compound & symmetry & functional & cell volume per atom [Å³/atom] \\
\hline
monoclinic Mg₄Se₃Te & Cm, no. 8 & PET-OMat-S+D3(BJ) (machine-learned potential) & 27.5 \\